Relaxed structures from a DFT study of interstitial O at the perfect basal screw dislocation in AlN (P63mc)

They can include metastable forms and reference structures, such as a clean host or a free molecule. Learned potentials proposed many of the starting structures, and made any amorphous part.

The defect in the perfect supercell (Al288N288O, charge +1, net moment 1 μB), relaxed in r2SCAN:
577
Lattice="16.144 -14.9349 0 16.144 14.9349 0 0 0 12.4276" pbc="T T T"
N 19.759 -10.533 0.001
Al 17.936 -10.02 0.013
N 12.56 -8.077 0
N 17.935 -8.106 0.009
N 23.316 -8.074 0.002
Al 8.973 -7.485 -0.001
Al 14.356 -7.494 0.004
Al 19.726 -7.491 0.001
N 8.976 -5.586 0
N 14.356 -5.594 0.003
N 19.727 -5.591 0
N 25.106 -5.586 -0.001
Al 7.184 -4.998 0.001
Al 12.563 -4.999 0.001
Al 17.937 -4.994 0
Al 23.314 -4.992 -0.001
N 7.185 -3.097 0.002
N 12.563 -3.099 0.001
N 17.936 -3.096 0.001
N 23.309 -3.094 -0.001
Al 8.981 -2.51 0.001
Al 14.355 -2.506 0
Al 19.728 -2.503 0
N 8.983 -0.609 0.002
N 14.356 -0.606 0.001
N 19.729 -0.604 0
Al 7.196 -0.021 0
Al 12.565 -0.018 0.001
Al 17.937 -0.013 0
N 7.181 1.88 0.002
N 12.56 1.883 0.001
N 17.937 1.888 0.001
Al 8.98 2.471 0.002
Al 14.353 2.474 0.001
Al 19.73 2.476 -0.001
N 8.971 4.37 0.001
N 14.351 4.375 0.001
N 19.732 4.378 0
Al 7.181 4.965 0
Al 12.555 4.957 0
Al 17.938 4.965 0
Al 23.319 4.962 -0.001
N 12.549 6.855 -0.001
N 17.938 6.87 0.001
N 23.323 6.862 0
Al 8.967 7.45 0
Al 19.738 7.445 0
N 19.741 9.347 0.001
N 15.175 -13.077 1.545
Al 17.024 -12.684 1.485
Al 31.104 -0.012 1.542
Al 27.788 2.473 1.55
Al 16.988 12.213 1.546
N 16.574 14.038 1.535
N 17.053 -10.696 1.572
N 11.659 -10.565 1.552
Al 15.268 -10.015 1.553
Al 20.646 -9.948 1.552
N 9.869 -8.075 1.553
N 15.261 -8.106 1.553
N 20.632 -8.064 1.558
Al 11.663 -7.485 1.552
Al 17.043 -7.487 1.55
Al 22.425 -7.475 1.555
N 6.284 -5.583 1.554
N 11.665 -5.587 1.554
N 17.043 -5.591 1.553
N 22.419 -5.581 1.554
Al 9.873 -4.997 1.554
Al 15.251 -4.995 1.553
Al 20.624 -4.995 1.553
Al 26 -4.998 1.553
N 4.494 -3.091 1.556
N 9.874 -3.098 1.555
N 15.25 -3.097 1.554
N 20.623 -3.096 1.553
N 25.993 -3.098 1.553
Al 6.294 -2.508 1.555
Al 11.669 -2.509 1.554
Al 17.042 -2.503 1.553
Al 22.414 -2.504 1.553
Al 27.782 -2.515 1.551
N 6.296 -0.604 1.557
N 11.669 -0.608 1.554
N 17.042 -0.604 1.553
N 22.415 -0.604 1.553
N 27.777 -0.609 1.551
Al 4.509 -0.021 1.553
Al 9.879 -0.02 1.555
Al 15.251 -0.014 1.554
Al 20.623 -0.013 1.553
Al 25.983 -0.017 1.552
N 1.295 0.182 1.604
N 4.471 1.886 1.563
N 9.87 1.88 1.555
N 15.249 1.886 1.554
N 20.625 1.888 1.553
N 25.998 1.882 1.552
Al 6.297 2.472 1.554
Al 11.665 2.47 1.554
Al 17.042 2.477 1.554
Al 22.418 2.475 1.552
N 6.283 4.369 1.557
N 11.659 4.369 1.554
N 17.041 4.379 1.554
N 22.423 4.375 1.553
Al 9.868 4.96 1.555
Al 15.247 4.963 1.554
Al 20.63 4.962 1.554
Al 26.008 4.962 1.552
N 9.861 6.858 1.554
N 15.245 6.869 1.554
N 20.632 6.863 1.554
Al 11.654 7.444 1.554
Al 22.427 7.45 1.554
Al 17.039 7.452 1.554
N 11.65 9.343 1.553
N 17.034 9.369 1.554
Al 15.204 9.886 1.552
Al 20.638 9.936 1.554
N 15.175 11.765 1.551
Al 14.324 -12.453 3.106
N 14.349 -10.568 3.109
N 19.743 -10.549 3.113
Al 12.553 -9.972 3.104
Al 17.934 -9.987 3.091
N 12.562 -8.077 3.105
N 17.938 -8.092 3.101
N 23.317 -8.074 3.108
Al 8.973 -7.485 3.107
Al 14.357 -7.493 3.1
Al 19.73 -7.48 3.108
N 8.976 -5.585 3.107
N 14.357 -5.594 3.104
N 19.728 -5.585 3.108
N 25.106 -5.586 3.108
Al 7.184 -4.998 3.108
Al 12.563 -4.999 3.106
Al 17.937 -4.991 3.105
Al 23.314 -4.991 3.107
N 7.185 -3.096 3.109
N 12.563 -3.099 3.107
N 17.936 -3.094 3.106
N 23.309 -3.094 3.107
N 28.673 -3.107 3.11
Al 3.61 -2.522 3.115
Al 8.982 -2.51 3.108
Al 14.355 -2.505 3.107
Al 19.728 -2.502 3.106
Al 25.1 -2.507 3.108
N 8.984 -0.609 3.109
N 14.356 -0.606 3.107
N 19.729 -0.603 3.106
N 25.099 -0.607 3.109
N 30.407 -0.622 3.148
Al 7.198 -0.021 3.111
Al 12.565 -0.017 3.108
Al 17.937 -0.013 3.107
Al 23.306 -0.015 3.107
Al 28.628 -0.019 3.13
N 7.18 1.881 3.112
N 12.56 1.883 3.108
N 17.937 1.888 3.107
N 23.313 1.885 3.107
N 28.681 1.88 3.11
Al 3.699 2.535 3.134
Al 8.98 2.471 3.109
Al 14.353 2.474 3.107
Al 19.73 2.477 3.107
Al 25.104 2.474 3.107
N 8.971 4.369 3.109
N 14.351 4.376 3.107
N 19.732 4.378 3.107
N 25.113 4.373 3.106
Al 7.183 4.965 3.11
Al 12.555 4.957 3.108
Al 17.938 4.965 3.107
Al 23.319 4.963 3.107
N 12.549 6.856 3.108
N 17.938 6.871 3.107
N 23.323 6.863 3.107
Al 14.342 7.437 3.115
Al 19.737 7.447 3.108
Al 8.967 7.45 3.108
N 14.333 9.333 3.121
N 19.74 9.352 3.109
Al 12.539 9.928 3.11
Al 17.948 9.918 3.119
N 17.951 11.835 3.108
Al 14.317 12.405 3.108
N 3.678 -0.61 3.155
O 18.051 -12.972 3.265
Al 1.983 0.054 3.279
N 15.271 -13.053 4.639
N 0.919 -0.577 4.649
Al 31.379 -0.021 4.648
Al 17.023 -12.413 4.741
N 11.659 -10.563 4.659
N 17.048 -10.558 4.663
Al 15.242 -9.965 4.658
Al 20.64 -9.953 4.674
N 9.871 -8.074 4.66
N 15.252 -8.076 4.659
N 20.629 -8.066 4.663
Al 11.664 -7.485 4.659
Al 17.044 -7.483 4.656
Al 22.425 -7.477 4.661
N 6.286 -5.584 4.662
N 11.667 -5.587 4.66
N 17.044 -5.588 4.658
N 22.419 -5.582 4.66
Al 9.874 -4.998 4.661
Al 15.25 -4.996 4.658
Al 20.625 -4.99 4.66
Al 26 -4.998 4.662
N 4.498 -3.098 4.668
N 9.875 -3.098 4.662
N 15.25 -3.098 4.659
N 20.623 -3.093 4.66
N 25.994 -3.099 4.662
Al 6.299 -2.516 4.667
Al 11.669 -2.508 4.66
Al 17.041 -2.503 4.66
Al 22.415 -2.503 4.661
Al 27.783 -2.514 4.665
N 6.322 -0.614 4.677
N 11.67 -0.608 4.661
N 17.042 -0.604 4.66
N 22.415 -0.604 4.661
N 27.768 -0.613 4.678
Al 4.557 -0.024 4.706
Al 9.88 -0.02 4.663
Al 15.251 -0.014 4.66
Al 20.622 -0.013 4.66
Al 25.982 -0.017 4.668
N 4.507 1.881 4.677
N 9.872 1.881 4.662
N 15.249 1.886 4.66
N 20.625 1.887 4.66
N 26 1.883 4.661
Al 6.311 2.478 4.674
Al 11.666 2.471 4.662
Al 17.042 2.476 4.66
Al 22.418 2.475 4.66
Al 27.788 2.476 4.663
N 6.283 4.373 4.664
N 11.661 4.371 4.662
N 17.043 4.377 4.66
N 22.422 4.375 4.66
Al 9.869 4.961 4.662
Al 15.248 4.96 4.662
Al 20.629 4.963 4.661
Al 26.008 4.963 4.66
N 9.862 6.86 4.662
N 15.248 6.86 4.664
N 20.631 6.865 4.662
Al 11.655 7.447 4.663
Al 17.039 7.448 4.664
Al 22.428 7.449 4.661
N 11.649 9.347 4.665
N 17.039 9.353 4.664
Al 15.243 9.936 4.66
Al 20.639 9.934 4.666
N 15.251 11.848 4.653
Al 17.044 12.429 4.652
N 17.953 -13.056 6.217
Al 14.346 -12.465 6.21
N 14.355 -10.569 6.208
N 19.737 -10.561 6.216
Al 12.556 -9.974 6.212
Al 17.948 -9.955 6.22
N 12.562 -8.077 6.212
N 17.941 -8.068 6.212
N 23.318 -8.073 6.215
Al 8.974 -7.486 6.214
Al 14.353 -7.481 6.213
Al 19.734 -7.473 6.217
N 8.977 -5.587 6.215
N 14.355 -5.585 6.212
N 19.73 -5.58 6.214
N 25.106 -5.585 6.216
Al 7.185 -5 6.217
Al 12.562 -4.996 6.213
Al 17.937 -4.991 6.213
Al 23.314 -4.992 6.215
N 7.188 -3.1 6.22
N 12.563 -3.097 6.214
N 17.936 -3.093 6.213
N 23.31 -3.094 6.215
N 28.698 -3.095 6.212
Al 3.598 -2.512 6.219
Al 8.984 -2.511 6.217
Al 14.356 -2.505 6.213
Al 19.727 -2.502 6.213
Al 25.101 -2.506 6.216
N 3.6 -0.604 6.223
N 8.991 -0.611 6.22
N 14.357 -0.606 6.213
N 19.727 -0.603 6.213
N 25.097 -0.607 6.218
N 30.499 -0.603 6.208
Al 1.806 -0.022 6.244
Al 7.208 -0.02 6.229
Al 12.566 -0.018 6.214
Al 17.936 -0.013 6.214
Al 23.306 -0.014 6.216
Al 28.692 -0.023 6.212
N 7.191 1.88 6.222
N 12.562 1.882 6.214
N 17.936 1.887 6.214
N 23.313 1.886 6.214
N 28.703 1.878 6.206
Al 3.607 2.481 6.231
Al 8.985 2.473 6.219
Al 14.354 2.473 6.215
Al 19.729 2.476 6.214
Al 25.105 2.474 6.214
N 8.973 4.371 6.216
N 14.352 4.373 6.215
N 19.732 4.377 6.214
N 25.113 4.373 6.213
Al 7.183 4.966 6.218
Al 12.559 4.961 6.215
Al 17.939 4.964 6.215
Al 23.319 4.963 6.214
N 12.556 6.862 6.214
N 17.939 6.866 6.215
N 23.323 6.863 6.214
Al 8.968 7.452 6.215
Al 14.349 7.451 6.215
Al 19.733 7.451 6.215
N 14.348 9.354 6.214
N 19.732 9.355 6.216
Al 12.551 9.937 6.214
Al 17.939 9.942 6.215
N 17.94 11.852 6.209
Al 14.346 12.427 6.213
N 15.253 -13.053 7.758
Al 17.044 -12.456 7.769
N 11.662 -10.567 7.763
N 17.046 -10.561 7.762
Al 15.248 -9.971 7.765
Al 20.637 -9.967 7.772
N 9.871 -8.075 7.766
N 15.25 -8.075 7.765
N 20.629 -8.072 7.767
Al 11.664 -7.485 7.766
Al 17.041 -7.476 7.767
Al 22.423 -7.479 7.768
N 6.282 -5.585 7.769
N 11.667 -5.587 7.767
N 17.042 -5.582 7.766
N 22.417 -5.583 7.767
Al 9.875 -4.998 7.768
Al 15.249 -4.992 7.767
Al 20.626 -4.988 7.768
Al 26.004 -4.996 7.767
N 4.491 -3.094 7.771
N 9.877 -3.1 7.769
N 15.249 -3.094 7.767
N 20.622 -3.092 7.767
N 26.004 -3.096 7.766
Al 6.291 -2.512 7.771
Al 11.67 -2.508 7.768
Al 17.042 -2.504 7.768
Al 22.413 -2.503 7.767
Al 27.797 -2.509 7.766
N 0.895 -0.61 7.772
N 6.292 -0.609 7.771
N 11.674 -0.609 7.769
N 17.043 -0.604 7.767
N 22.411 -0.604 7.766
N 27.799 -0.608 7.764
Al 4.504 -0.018 7.777
Al 9.887 -0.019 7.77
Al 15.251 -0.016 7.768
Al 20.62 -0.014 7.767
Al 26.001 -0.019 7.765
Al 31.387 -0.019 7.766
N 4.499 1.881 7.772
N 9.878 1.881 7.769
N 15.249 1.884 7.768
N 20.624 1.887 7.767
N 26.008 1.882 7.764
Al 6.295 2.474 7.773
Al 11.67 2.472 7.768
Al 17.041 2.475 7.767
Al 22.416 2.475 7.766
Al 27.8 2.47 7.763
N 6.283 4.372 7.769
N 11.663 4.372 7.768
N 17.041 4.376 7.767
N 22.422 4.375 7.766
Al 9.872 4.963 7.768
Al 15.248 4.963 7.768
Al 20.628 4.964 7.767
Al 26.01 4.961 7.765
N 9.865 6.861 7.767
N 15.248 6.866 7.767
N 20.631 6.865 7.768
Al 22.426 7.449 7.768
Al 11.658 7.451 7.767
Al 17.041 7.453 7.768
N 11.656 9.351 7.767
N 17.041 9.359 7.768
Al 15.244 9.939 7.767
Al 20.634 9.937 7.77
N 15.246 11.842 7.766
Al 17.039 12.421 7.771
N 17.948 -13.053 9.3
Al 14.344 -12.464 9.313
N 14.35 -10.566 9.315
N 19.735 -10.561 9.323
Al 12.555 -9.973 9.316
Al 17.944 -9.957 9.315
N 12.56 -8.076 9.319
N 17.942 -8.066 9.317
N 23.318 -8.072 9.32
Al 8.974 -7.486 9.32
Al 14.352 -7.481 9.319
Al 19.734 -7.474 9.319
N 8.977 -5.587 9.321
N 14.355 -5.585 9.32
N 19.731 -5.58 9.32
N 25.106 -5.585 9.318
Al 7.185 -5 9.321
Al 12.562 -4.996 9.321
Al 17.936 -4.994 9.323
Al 23.313 -4.993 9.32
N 7.187 -3.1 9.321
N 12.563 -3.097 9.322
N 17.935 -3.096 9.322
N 23.31 -3.095 9.319
N 28.697 -3.096 9.32
Al 3.595 -2.51 9.324
Al 8.983 -2.511 9.321
Al 14.356 -2.507 9.322
Al 19.727 -2.504 9.322
Al 25.101 -2.507 9.317
N 3.596 -0.604 9.325
N 8.988 -0.611 9.32
N 14.357 -0.607 9.322
N 19.727 -0.604 9.321
N 25.096 -0.607 9.311
N 30.496 -0.605 9.319
Al 1.8 -0.016 9.313
Al 7.204 -0.02 9.318
Al 12.566 -0.018 9.323
Al 17.936 -0.014 9.321
Al 23.306 -0.015 9.316
Al 28.691 -0.022 9.316
N 7.193 1.88 9.319
N 12.562 1.882 9.322
N 17.936 1.887 9.321
N 23.313 1.885 9.318
N 28.698 1.879 9.316
Al 3.601 2.477 9.322
Al 8.985 2.473 9.32
Al 14.354 2.473 9.321
Al 19.729 2.475 9.32
Al 25.105 2.474 9.315
N 8.974 4.372 9.32
N 14.352 4.373 9.32
N 19.732 4.376 9.32
N 25.113 4.373 9.318
Al 7.184 4.966 9.32
Al 12.559 4.961 9.321
Al 17.939 4.963 9.32
Al 23.319 4.962 9.319
N 12.556 6.861 9.32
N 17.939 6.864 9.319
N 23.323 6.862 9.32
Al 14.348 7.45 9.32
Al 8.968 7.452 9.32
Al 19.733 7.45 9.321
N 14.348 9.353 9.319
N 19.732 9.353 9.322
Al 12.551 9.937 9.32
Al 17.939 9.941 9.322
N 17.939 11.848 9.328
Al 14.346 12.427 9.321
Al 17.036 -12.42 10.822
N 27.764 -0.613 10.849
N 15.252 -13.05 10.87
N 11.66 -10.562 10.87
N 17.034 -10.539 10.858
Al 15.241 -9.964 10.867
Al 20.642 -9.955 10.867
N 9.87 -8.074 10.874
N 15.246 -8.072 10.872
N 20.63 -8.065 10.871
Al 11.664 -7.486 10.873
Al 17.044 -7.495 10.88
Al 22.424 -7.478 10.874
N 6.286 -5.585 10.874
N 11.666 -5.587 10.874
N 17.044 -5.594 10.877
N 22.419 -5.582 10.874
Al 9.874 -4.998 10.875
Al 15.251 -5 10.876
Al 20.625 -4.994 10.876
Al 25.999 -4.998 10.872
N 4.496 -3.1 10.873
N 9.874 -3.098 10.876
N 15.25 -3.1 10.876
N 20.623 -3.095 10.875
N 25.993 -3.099 10.87
Al 6.295 -2.515 10.873
Al 11.669 -2.509 10.875
Al 17.041 -2.504 10.875
Al 22.414 -2.504 10.873
Al 27.782 -2.513 10.866
N 0.912 -0.588 10.9
N 6.314 -0.614 10.867
N 11.67 -0.608 10.876
N 17.042 -0.604 10.875
N 22.414 -0.604 10.872
Al 4.542 -0.018 10.851
Al 9.88 -0.02 10.876
Al 15.251 -0.015 10.875
Al 20.622 -0.014 10.873
Al 25.98 -0.016 10.862
Al 31.381 -0.015 10.879
N 4.517 1.883 10.865
N 9.872 1.881 10.876
N 15.249 1.886 10.875
N 20.625 1.887 10.874
N 25.998 1.883 10.868
Al 6.305 2.478 10.867
Al 11.666 2.471 10.875
Al 17.042 2.475 10.874
Al 22.418 2.475 10.872
Al 27.787 2.476 10.863
N 6.287 4.375 10.873
N 11.661 4.37 10.873
N 17.043 4.377 10.875
N 22.423 4.375 10.873
Al 9.869 4.961 10.875
Al 15.248 4.958 10.873
Al 20.63 4.962 10.873
Al 26.008 4.963 10.872
N 9.862 6.859 10.874
N 15.247 6.858 10.871
N 20.632 6.864 10.873
Al 11.655 7.447 10.872
Al 17.039 7.445 10.871
Al 22.427 7.449 10.874
N 11.649 9.346 10.868
N 17.038 9.347 10.87
Al 15.243 9.935 10.873
Al 20.638 9.934 10.872
N 15.249 11.843 10.878
Al 17.043 12.433 10.887
N 18.012 -12.948 12.314
Al 1.963 0.115 12.285
Al 14.321 -12.453 12.405
N 14.351 -10.566 12.422
Al 12.554 -9.972 12.426
N 28.67 -3.108 12.421
Al 3.602 -2.517 12.424
Al 25.1 -2.507 12.425
N 3.657 -0.616 12.402
N 25.099 -0.607 12.423
N 30.395 -0.623 12.374
Al 23.306 -0.015 12.426
Al 28.624 -0.017 12.396
N 23.313 1.885 12.426
N 28.676 1.881 12.417
Al 3.643 2.527 12.402
Al 25.104 2.474 12.424
N 25.113 4.373 12.426
Al 14.341 7.436 12.42
N 14.333 9.331 12.413
Al 12.539 9.928 12.423
Al 17.948 9.912 12.414
N 17.951 11.819 12.424
Al 14.314 12.405 12.419
